DFT results

| Formula | Symmetry | Method | Orientationally averaged effective hole mass (harmonic average) [m_e] |
|---|---|---|---|
| Ca₃In₃S₃ICl₂ | Cm | optB88-vdW | 0.691 |